Computed values

compound & space group & case & theory & contrast of the reflectance between polarisations at 555 nm [points] \\
\hline
Mg$_{2}$La$_{8}$P$_{3}$S$_{6}$ & #10 & - & r²SCAN+rVV10 & 1 \\
Y$_{3}$SrTe$_{4}$ & #139 & - & DFT (r2SCAN) & 1 \\
Ge5Te6Cl8 & P-3 & - & r²SCAN+rVV10 & 9 \\
Cu3GaS4 & I-42m & - & DFT (r2SCAN) & 1 \\
Ti$_{4}$AlSi$_{2}$N$_{8}$ & #160 & wavelength: 555, thickness: 200 & DFT-PBEsol & 5 \\
Sc$_{4}$SbSeBr$_{4}$ & #156 & - & DFT (r2SCAN) & 21 \\